silanol-terminated SiO2 (α-cristobalite, (101) face) with 4.9 single ≡Si–OH sites per nm², C atom (in C10H23MoN3; bonded to 3 H and N) of the adsorbed product of the step O-Mo(NtBu)2(NMe2)* + O → O-Mo(NtBu)2(NMeCH2)* + OH (earlier: Mo(NtBu)2(NMe2)2 binds at O-H and loses NMe2 as HNMe2), coverage = 0.61/nm2 | PBEsol ΔSCF on r2SCAN+rVV10 geometries (remark: its lab check passed, but had no case like this; the product may have lower forms) | C 1s binding energy (referenced to the vacuum level of the adsorbate-free surface, calibrated to one measured line): 291.72 eV